DFT results

compound, symmetry, system, theory, remark, log10 of the basal-plane defect diffusion coefficient in cm²/s at 300 °C
CaSi2 (calcium disilicide), R-3m, calcium self-interstitial, RPBE + transition-state theory with r2SCAN vibrations, the same calculation in r2SCAN missed its lab check on diffusion in compounds, -5.1